{"compound": "HfO2", "space_group": "Pca21", "system": "Mg on Hf's site next to Ta on Hf's site, charge 0, spin 1/2, about C1 symmetry, nucleus: O with 3 Hf at 2.05 to 2.15 Å, 2.76 Å from the atom with the most spin", "method": "DD-PBE0 on HSE06 geometries", "remark": "this charge is never the stable one; the electron may be partly the host's own", "isotropic ¹⁷O hyperfine coupling a [MHz]": -5.11, "axial ¹⁷O hyperfine coupling b (A∥ = a + 2b) [MHz]": -4.52, "quadrupole coupling eQVzz/h of ¹⁷O [MHz]": 2.31, "net spin on the atom (in its Voronoi cell) [electrons]": 0.024}
{"compound": "alpha-aluminum oxide", "system": "Os_Al, charge +2, spin 3/2, about C3 symmetry, nucleus: O with 3 Al at 1.92 to 2.11 Å and 1 Os at 1.96 Å, 1.96 Å from the atom with the most spin, mean of 3 alike", "method": "PBEsol on HSE06 geometries", "isotropic ¹⁷O hyperfine coupling a [MHz]": -1.21, "axial ¹⁷O hyperfine coupling b (A∥ = a + 2b) [MHz]": 2.79, "net spin on the atom (in its Voronoi cell) [electrons]": 0.106}